Computed values

formula, symmetry, measured, theory, result
AlSiCN, Pmn21, -, r²SCAN, density 3.24 g/cm³; energy above competing phases 54 meV/atom; cohesive energy 6.08 eV/atom
Ba₂W₃O₁₀, "C2/m, No. 12", -, r2SCAN+rVV10, density 8.17 g/cm³; energy above competing phases 32 meV/atom; cohesive energy 6.59 eV/atom; states at Fermi level 0.05 per eV per atom
Ti2MoPb, P4/mmm, -, LDA, density 9.78 g/cm³; energy above competing phases -10 meV/atom; states at Fermi level 0.65 per eV per atom
BaCaPrBiO₆, "P-1, No. 2", -, r²SCAN, density 6.51 g/cm³; energy above competing phases 61 meV/atom
V₆MnGa, "R-3m, No. 166", -, r²SCAN, density 6.87 g/cm³; energy above competing phases 65 meV/atom; cohesive energy 4.40 eV/atom; states at Fermi level 0.81 per eV per atom
CaAu₂Cd₅, "Immm, No. 71", -, r²SCAN, density 9.25 g/cm³; energy above competing phases 9 meV/atom; cohesive energy 2.13 eV/atom; states at Fermi level 0.38 per eV per atom
tantalum monosulfide, "P6₃/mmc, No. 194", TaS (phase not stated): density = 9.2 g/cm³, r2SCAN+rVV10, density 11.65 g/cm³; energy above competing phases 221 meV/atom; cohesive energy 6.55 eV/atom; states at Fermi level 0.56 per eV per atom
Sc₂GeSe, "R-3m, No. 166", -, r2SCAN+rVV10, density 4.85 g/cm³; energy above competing phases 6 meV/atom; cohesive energy 5.24 eV/atom; states at Fermi level 0.15 per eV per atom
chalcopyrite copper indium disulfide, "I-42d, No. 122", density = 4.75 g/cm³ (chalcopyrite), r²SCAN, density 4.75 g/cm³; energy above competing phases -43 meV/atom; cohesive energy 3.68 eV/atom
SrSnGeO₅, "C2/c, No. 15", -, r²SCAN, density 5.50 g/cm³; energy above competing phases -21 meV/atom; cohesive energy 5.19 eV/atom
HfMnGe₂, "Pbam, No. 55", -, r²SCAN, density 9.82 g/cm³; energy above competing phases 11 meV/atom; cohesive energy 4.80 eV/atom; states at Fermi level 0.38 per eV per atom
antifluorite dimagnesium silicide, -, "density = 1.94 g/cm³ (cubic, 298 K)", r²SCAN, density 2.01 g/cm³; energy above competing phases -87 meV/atom; cohesive energy 2.90 eV/atom